At the transition-state theory on r2SCAN+rVV10 level, the ligand transfer F* + HI → I* + HF, which hands I to a top Al atom (originally bonded to 6 F) on α-AlF3(01-12) at the hexacoordinated surface site (1.92 nm² surface cell) (remark: this method missed its lab check on barriers; a higher saddle may lie on the way; the barrier may be largely the molecule's release from another site; the products lie above the transition state) shows a log10 of the rate of crossing the barrier in s⁻¹ (from the gas at 1 Torr, per free site, 150 °C) of -0.9, a log10 of the rate of crossing the barrier in s⁻¹ (from the gas at 1 Torr, per free site, 250 °C) of -0.1, a log10 of the rate of crossing the barrier in s⁻¹ (from the gas at 1 Torr, per free site, 350 °C) of 0.4, a log10 of the rate constant of crossing the barrier in s⁻¹ (from the adsorbed state, 150 °C) of 0.2, a log10 of the rate constant of crossing the barrier in s⁻¹ (from the adsorbed state, 250 °C) of 2.7 and a log10 of the rate constant of crossing the barrier in s⁻¹ (from the adsorbed state, 350 °C) of 4.4. At the transition-state theory on RPBE//r2SCAN+rVV10 level, the reaction SnCl4(g) + H* → SnCl3* + HCl(g) (exchange with a surface group; the two bonds swap partners) at a surface Sn atom next to Ge on Ge(001)-2x1:H (2.56 nm² surface cell) (remark: not checked against measurements) shows a log10 of the rate of crossing the barrier in s⁻¹ (from the gas at 1 Torr, per free site, 300 °C) of -10.7, a log10 of the rate of crossing the barrier in s⁻¹ (from the gas at 1 Torr, per free site, 400 °C) of -8.8 and a log10 of the rate of crossing the barrier in s⁻¹ (from the gas at 1 Torr, per free site, 500 °C) of -7.3. At the transition-state theory on HSE06-D3(BJ)//r2SCAN+rVV10 level, the reaction Ga(CH3)3(g) → Ga(CH3)2* + CH3* (dissociative adsorption; Ga(CH3)2 goes to the As atom and CH3 to the In atom) at a threefold atom at the trench's edge and the dimer atom that it bears (bare In and bare As) on clean InAs(001)-β2(2×4) (2.96 nm² cell) (remark: r2SCAN+rVV10 missed its lab check on barriers) shows a log10 of the rate of crossing the barrier in s⁻¹ (from the gas at 1 Torr, per free site, 700 °C) of 4.0. At the transition-state theory on HSE06-D3(BJ)//r2SCAN+rVV10 level, the reaction SiH4(g) → SiH3* + H* (dissociative adsorption) at two atoms of one trimer (bare As and bare As) on bare (111)B face of GaAs reconstructed with 2×2 periodicity (1.66 nm² surface cell) (remark: r2SCAN+rVV10 missed its lab check on barriers; a lower path may exist) shows a log10 of the rate of crossing the barrier in s⁻¹ (from the gas at 1 Torr, per free site, 400 °C) of -9.0, a log10 of the rate of crossing the barrier in s⁻¹ (from the gas at 1 Torr, per free site, 550 °C) of -6.7, a log10 of the rate of crossing the barrier in s⁻¹ (from the gas at 1 Torr, per free site, 700 °C) of -5.1, a log10 of the rate constant of crossing the barrier in s⁻¹ (from the adsorbed state, 400 °C) of -3.1, a log10 of the rate constant of crossing the barrier in s⁻¹ (from the adsorbed state, 550 °C) of -0.4 and a log10 of the rate constant of crossing the barrier in s⁻¹ (from the adsorbed state, 700 °C) of 1.5. At the transition-state theory on r2SCAN+rVV10 level, the etch step (*Si)2(*SiH)Si• + CF4(g) → (*Si)2(*SiH)SiF + CF3(g) (the dangling bond taking F from CF4) on H-Si(100) surface (2×1, 1 H on each dimer atom) (1.18 nm² surface cell) (remark: this method missed its lab check on barriers; semilocal DFT tends to lower or remove radicals' barriers) shows a log10 of the rate of crossing the barrier in s⁻¹ (from the gas at 1 Torr, per free site, 25 °C) of -16.0, a log10 of the rate of crossing the barrier in s⁻¹ (from the gas at 1 Torr, per free site, 250 °C) of -7.6, a log10 of the rate of crossing the barrier in s⁻¹ (from the gas at 1 Torr, per free site, 600 °C) of -2.9, a log10 of the rate constant of crossing the barrier in s⁻¹ (from the adsorbed state, 25 °C) of -8.6 and a log10 of the rate constant of crossing the barrier in s⁻¹ (from the adsorbed state, 250 °C) of 0.6. According to transition-state theory on r2SCAN+rVV10, the reaction N-SiH(NH2)(NMe2)* + NH3 → N-SiH(NH2)2* + HNMe2 (co-reactant's ligand exchange; following N-H* + SiH(NMe2)3 → N-SiH(NMe2)2* + HNMe2 and then N-SiH(NMe2)2* + NH3 → N-SiH(NH2)(NMe2)* + HNMe2; the grafted Si is bonded to one NH of the surface) on β-Si3N4(0001) with respective NH2 and NH surface densities of 6.0 and 6.0 nm⁻² (1.50 nm² supercell) (remark: this method missed its lab check on barriers) has a log10 of the rate of crossing the barrier in s⁻¹ (from the gas at 1 Torr, per free site, 100 °C) of -11.6, a log10 of the rate of crossing the barrier in s⁻¹ (from the gas at 1 Torr, per free site, 200 °C) of -8.8, a log10 of the rate of crossing the barrier in s⁻¹ (from the gas at 1 Torr, per free site, 300 °C) of -7.0, a log10 of the rate of crossing the barrier in s⁻¹ (from the gas at 1 Torr, per free site, 400 °C) of -5.7, a log10 of the rate constant of crossing the barrier in s⁻¹ (from the adsorbed state, 100 °C) of -6.4 and a log10 of the rate constant of crossing the barrier in s⁻¹ (from the adsorbed state, 200 °C) of -2.7. At the transition-state theory on r2SCAN+rVV10 level, the reaction H2 → H* + H* (dissociative adsorption) on bare (001) surface of monoclinic WO3 (1.08 nm² surface cell) (remark: this method missed its lab check on barriers) shows a log10 of the rate of crossing the barrier in s⁻¹ (from the gas at 1 Torr, per free site, 100 °C) of -8.4, a log10 of the rate of crossing the barrier in s⁻¹ (from the gas at 1 Torr, per free site, 200 °C) of -6.0, a log10 of the rate of crossing the barrier in s⁻¹ (from the gas at 1 Torr, per free site, 300 °C) of -4.4 and a log10 of the rate of crossing the barrier in s⁻¹ (from the gas at 1 Torr, per free site, 400 °C) of -3.3. According to transition-state theory on r2SCAN+rVV10, the etch step Br2(g) → Br (on a further Ge and a further Ge) + Br (on the site's own Ge), with the surface's Ge-Ge parted, and Ge-F formed (the first reaction of Br2 near the Ge-Ge back bond of (*Ge)2GeF2; once the site has reacted with 1 F2) on F-Ge(100) surface (2×1, 1 F on each dimer atom) (1.28 nm² surface cell) (remark: this method missed its lab check on barriers; another bond may react more easily) has a log10 of the rate of crossing the barrier in s⁻¹ (from the gas at 1 Torr, per free site, 25 °C) of -0.8, a log10 of the rate of crossing the barrier in s⁻¹ (from the gas at 1 Torr, per free site, 250 °C) of 0.2, a log10 of the rate of crossing the barrier in s⁻¹ (from the gas at 1 Torr, per free site, 600 °C) of 0.9, a log10 of the rate constant of crossing the barrier in s⁻¹ (from the adsorbed state, 25 °C) of 4.8, a log10 of the rate constant of crossing the barrier in s⁻¹ (from the adsorbed state, 250 °C) of 7.9 and a log10 of the rate constant of crossing the barrier in s⁻¹ (from the adsorbed state, 600 °C) of 9.5. According to transition-state theory on HSE06-D3(BJ)//r2SCAN+rVV10, the reaction O-SiMe(OMe)2* + H2O → O-SiMe(OH)(OMe)* + MeOH (co-reactant's ligand exchange; following O-H* + SiMe(OMe)3 → O-SiMe(OMe)2* + MeOH; the grafted Si is bonded to one O of the surface) on α-cristobalite SiO2(101) at a hydroxyl coverage of 4.9 nm⁻² (one OH per silanol Si) (1.63 nm² supercell) (remark: r2SCAN+rVV10 missed its lab check on barriers; a higher saddle may lie on the way) has a log10 of the rate of crossing the barrier in s⁻¹ (from the gas at 1 Torr, per free site, 100 °C) of -7.7, a log10 of the rate of crossing the barrier in s⁻¹ (from the gas at 1 Torr, per free site, 200 °C) of -6.0, a log10 of the rate of crossing the barrier in s⁻¹ (from the gas at 1 Torr, per free site, 300 °C) of -4.9, a log10 of the rate of crossing the barrier in s⁻¹ (from the gas at 1 Torr, per free site, 400 °C) of -4.1, a log10 of the rate constant of crossing the barrier in s⁻¹ (from the adsorbed state, 100 °C) of -5.4 and a log10 of the rate constant of crossing the barrier in s⁻¹ (from the adsorbed state, 200 °C) of -2.0. According to transition-state theory on rev-vdW-DF2//r2SCAN+rVV10, the reaction O-Si(OEt)3* + H2O → O-Si(OH)(OEt)2* + EtOH (co-reactant's ligand exchange; following O-H* + Si(OEt)4 → O-Si(OEt)3* + EtOH; the grafted Si is bonded to two O of the surface) on monoclinic HfO2(-111) ALD starting surface with 2.3 terminal hydroxyls and 2.3 bridging hydroxyls (OH) per nm² (1.31 nm² surface cell) (remark: r2SCAN+rVV10 missed its lab check on barriers; a higher saddle may lie on the way; the barrier may be largely the molecule's release from another site) has a log10 of the rate of crossing the barrier in s⁻¹ (from the gas at 1 Torr, per free site, 300 °C) of -2.1, a log10 of the rate of crossing the barrier in s⁻¹ (from the gas at 1 Torr, per free site, 400 °C) of -1.5, a log10 of the rate constant of crossing the barrier in s⁻¹ (from the adsorbed state, 100 °C) of -8.3, a log10 of the rate constant of crossing the barrier in s⁻¹ (from the adsorbed state, 200 °C) of -3.8, a log10 of the rate constant of crossing the barrier in s⁻¹ (from the adsorbed state, 300 °C) of -0.9 and a log10 of the rate constant of crossing the barrier in s⁻¹ (from the adsorbed state, 400 °C) of 1.2. According to transition-state theory on r2SCAN+rVV10, the reaction H2(g) + C2H5* → H* + C2H6(g) (exchange with a surface group; the molecule's H atom bonds to the surface group's C atom, and the rest of the molecule stays on the surface) at a surface Ga atom on GaN (10-10) surface, otherwise clean (neighbouring N site occupied by H, cell area 1.32 nm²) (remark: not checked against measurements) has a log10 of the rate of crossing the barrier in s⁻¹ (from the gas at 1 Torr, per free site, 700 °C) of -1.9, a log10 of the rate of crossing the barrier in s⁻¹ (from the gas at 1 Torr, per free site, 900 °C) of -0.9 and a log10 of the rate of crossing the barrier in s⁻¹ (from the gas at 1 Torr, per free site, 1100 °C) of -0.3. According to transition-state theory on rev-vdW-DF2//r2SCAN+rVV10, the etch step (*C)3Si• + CH3F(g) → (*C)3SiF + CH3(g) (the dangling bond taking F from CH3F) on (0001) face of 4H-SiC with one hydrogen atom bonded to every surface silicon atom (0.98 nm² surface cell) (remark: r2SCAN+rVV10 missed its lab check on barriers; a barrierless path may exist; on the hexagonally stacked one of this polytype's two terraces; semilocal DFT tends to lower or remove radicals' barriers) has a log10 of the rate of crossing the barrier in s⁻¹ (from the gas at 1 Torr, per free site, 25 °C) of -1.5, a log10 of the rate of crossing the barrier in s⁻¹ (from the gas at 1 Torr, per free site, 250 °C) of 0.8, a log10 of the rate of crossing the barrier in s⁻¹ (from the gas at 1 Torr, per free site, 600 °C) of 2.2 and a log10 of the rate constant of crossing the barrier in s⁻¹ (from the adsorbed state, 25 °C) of 5.5. According to transition-state theory on rev-vdW-DF2//r2SCAN+rVV10, the etch step *GaF + HF(g) → *GaF-F + H (on 1 As) (HF splitting its H-F bond; once the site has reacted with 1 HF) on bare (110)-oriented In0.5Ga0.5As substrate (1.46 nm² surface cell) (remark: not checked against measurements; a higher saddle may lie on the way; the alloy is an ordered stand-in) has a log10 of the rate of crossing the barrier in s⁻¹ (from the gas at 1 Torr, per free site, 250 °C) of 2.9, a log10 of the rate of crossing the barrier in s⁻¹ (from the gas at 1 Torr, per free site, 600 °C) of 3.0, a log10 of the rate constant of crossing the barrier in s⁻¹ (from the adsorbed state, 25 °C) of -2.1, a log10 of the rate constant of crossing the barrier in s⁻¹ (from the adsorbed state, 250 °C) of 4.6 and a log10 of the rate constant of crossing the barrier in s⁻¹ (from the adsorbed state, 600 °C) of 8.2. According to transition-state theory on rev-vdW-DF2//r2SCAN+rVV10, the ligand transfer F* + SiH2Cl2 → Cl* + SiH2FCl, which hands Cl to a top Al atom (originally bonded to 3 O and 3 F) on fluorinated alpha-Al2O3(0001), 15.3 F/nm² (1.37 nm² surface cell) (remark: r2SCAN+rVV10 missed its lab check on barriers; a surface atom is also pulled from its site) has a log10 of the rate of crossing the barrier in s⁻¹ (from the gas at 1 Torr, per free site, 150 °C) of -32.0, a log10 of the rate of crossing the barrier in s⁻¹ (from the gas at 1 Torr, per free site, 250 °C) of -25.6, a log10 of the rate of crossing the barrier in s⁻¹ (from the gas at 1 Torr, per free site, 350 °C) of -21.2, a log10 of the rate constant of crossing the barrier in s⁻¹ (from the adsorbed state, 150 °C) of -23.4, a log10 of the rate constant of crossing the barrier in s⁻¹ (from the adsorbed state, 250 °C) of -16.6 and a log10 of the rate constant of crossing the barrier in s⁻¹ (from the adsorbed state, 350 °C) of -12.0. At the transition-state theory on HSE06-D3(BJ)//r2SCAN+rVV10 level, the reaction OH* + H2S → SH* + H2O (surface group's replacement) on hydroxylated anatase TiO2(001), with 4.7 terminal OH per nm² (1.28 nm² cell) (remark: not checked against measurements; the products lie above the transition state) shows a log10 of the rate of crossing the barrier in s⁻¹ (from the gas at 1 Torr, per free site, 100 °C) of -3.3, a log10 of the rate of crossing the barrier in s⁻¹ (from the gas at 1 Torr, per free site, 200 °C) of -2.2, a log10 of the rate of crossing the barrier in s⁻¹ (from the gas at 1 Torr, per free site, 300 °C) of -1.4, a log10 of the rate of crossing the barrier in s⁻¹ (from the gas at 1 Torr, per free site, 400 °C) of -0.8, a log10 of the rate constant of crossing the barrier in s⁻¹ (from the adsorbed state, 100 °C) of 0.8 and a log10 of the rate constant of crossing the barrier in s⁻¹ (from the adsorbed state, 200 °C) of 3.2. At the transition-state theory on HSE06-D3(BJ)//r2SCAN+rVV10 with a ωB97M-V cluster correction level, the reaction NH2(g) + H* → NH3(g) (abstraction by a radical) at a surface C atom on H-covered diamond(001)-2×1 (1.01 nm² cell) (remark: r2SCAN+rVV10 missed its lab check on barriers) shows a log10 of the rate of crossing the barrier in s⁻¹ (from the gas at 1 Torr, per free site, 700 °C) of 2.2, a log10 of the rate of crossing the barrier in s⁻¹ (from the gas at 1 Torr, per free site, 900 °C) of 2.5 and a log10 of the rate of crossing the barrier in s⁻¹ (from the gas at 1 Torr, per free site, 1100 °C) of 2.8.